Calculated properties

DFT-PBEsol run on AlNi in Pm3̄m, kink in the [11̄1]-directed step bounding the (110) terrace, unreconstructed, from the vicinal (10 7 -2) surface with kinks 11.6 Å apart and terraces 8.5 Å wide, the sort of kink that has 0.5 fewer Al atoms than the crystal and its terraces would have finished: drop in kink creation energy on geometry optimisation = -72 meV, excess broken bonds per kink over a straight step (bond length ≤ 2.98 Å) = 0.67